pre-reaction complex for the gas-phase abstraction reaction IrCl(CO)3 + SiCl3 → Ir(CO)3 + SiCl4, doublet state / ωB97X-D3(BJ) / relative entropy at 298 K and 1 bar (vs. separated reactants) -180.8 J/(mol K) / bond length d_Ir–Si of the additional bond between the two reacting species 2.36 Å / Mayer bond index of the additional Ir–Si bond joining the two reactants 0.73 / net charge of the first reactant fragment from Hirshfeld population analysis 0.12 e / integrated spin density on the atoms of reactant 1 0.81
intermediate in the gas-phase exchange of ligands between In(C2H5)2Cl and Zn(C2H5)2 to give In(C2H5)3 and Zn(C2H5)Cl, off-pathway species, S = 0, with both reactant-side and product-side bonds / ωB97X-D3(BJ) / relative entropy at 298 K and 1 bar (vs. separated reactants) -206.7 J/(mol K) / net charge of the first reactant fragment from Hirshfeld population analysis -0.04 e
the product complex of the gas-phase ligand exchange WH3(O)F + SiH4 → WH4(O) + SiH3F, singlet / ωB97X-D3(BJ) (ωB97X-V for some structures) / relative entropy at 298 K and 1 bar (vs. separated reactants) -139.4 J/(mol K)
reactant complex of the gas-phase ligand exchange Cu(dmap)2 + Al(CH3)2Cl → Cu(dmap)Cl + Al(dmap)(CH3)2, doublet; dmap: 1-dimethylamino-2-propoxide / ωB97X-D3(BJ) / relative entropy at 298 K and 1 bar (vs. separated reactants) -203.7 J/(mol K) / net charge of the first reactant fragment from Hirshfeld population analysis 0.32 e / integrated spin density on the atoms of reactant 1 1.00
the reactant complex of the gas-phase protolysis Hf(CH3O)4 + N2H4 → Hf(NH2NH)(CH3O)3 + CH3OH, singlet / ωB97X-D3(BJ) / relative entropy at 298 K and 1 bar (vs. separated reactants) -158.3 J/(mol K) / net charge of the first reactant fragment from Hirshfeld population analysis -0.20 e
reactant adduct in the vapor-phase ligand-exchange step PtF6 + SiH2Cl2 → PtHF5 + SiHCl2F, on the triplet surface / ωB97X-D3(BJ) / relative entropy at 298 K and 1 bar (vs. separated reactants) -120.3 J/(mol K) / net charge of the first reactant fragment from Hirshfeld population analysis 0.04 e / integrated spin density on the atoms of reactant 1 1.99
intermediate of the gas-phase ligand exchange Si(CH3)3(N(CH3)2) + SiCl(CH3)3 → SiCl(CH3)2(N(CH3)2) + Si(CH3)4, singlet, whose only reacting bonds are the old Si-C and the new Si-C / ωB97X-D3(BJ) / relative entropy at 298 K and 1 bar (vs. separated reactants) -177.7 J/(mol K) / bond length d_H–Cl of the additional bond between the two reacting species 1.79 Å / Mayer bond index of the additional H–Cl bond joining the two reactants 0.39 / net charge of the first reactant fragment from Hirshfeld population analysis 0.26 e
the reactant complex of the gas-phase ligand exchange WH2(O)Cl2 + AlH3 → WH3(O)Cl + AlH2Cl, singlet / ωB97X-D3(BJ) / relative entropy at 298 K and 1 bar (vs. separated reactants) -155.2 J/(mol K) / bond length d_W–Al of the additional bond between the two reacting species 2.78 Å / Mayer bond index of the additional W–Al bond joining the two reactants 0.27 / bond length d_O–Al of the additional bond between the two reacting species 1.85 Å / Mayer bond index of the additional O–Al bond joining the two reactants 0.68 / net charge of the first reactant fragment from Hirshfeld population analysis -0.07 e
pre-reaction complex of the gas-phase protolysis WO2Cl2 + CH3CH2OH → WO2(CH3CH2O)Cl + HCl, spin-zero state / ωB97X-D3(BJ) / relative entropy at 298 K and 1 bar (vs. separated reactants) -167.7 J/(mol K) / net charge of the first reactant fragment from Hirshfeld population analysis -0.26 e
reactant complex of the gas-phase ligand exchange Cu(P(CH3)3)(acac) + SiH2Cl2 → Cu(P(CH3)3)Cl + SiH2ClOC(CH3)(CHC(CH3)(O)), singlet; acac: acetylacetonate / ωB97X-D3(BJ) / relative entropy at 298 K and 1 bar (vs. separated reactants) -191.2 J/(mol K) / net charge of the first reactant fragment from Hirshfeld population analysis 0.29 e
product complex of the gas-phase abstraction Al(N(CH3)2)3 + O → Al(CH3NCH2)(N(CH3)2)2 + OH, on the triplet surface / ωB97X-D3(BJ) / relative entropy at 298 K and 1 bar (vs. separated reactants) -99.8 J/(mol K) / bond length d_Al–O of the additional bond between the two reacting species 1.72 Å / Mayer bond index of the additional Al–O bond joining the two reactants 1.18 / net charge of the first reactant fragment from Hirshfeld population analysis 0.43 e / integrated spin density on the atoms of reactant 1 1.99
intermediate in the gas-phase exchange of ligands between ScCl3 and In(CH3)3 to give Sc(CH3)Cl2 and In(CH3)2Cl, S = 0, new bonds formed and old bonds not yet broken / ωB97X-D3(BJ) / relative entropy at 298 K and 1 bar (vs. separated reactants) -179.3 J/(mol K) / net charge of the first reactant fragment from Hirshfeld population analysis -0.18 e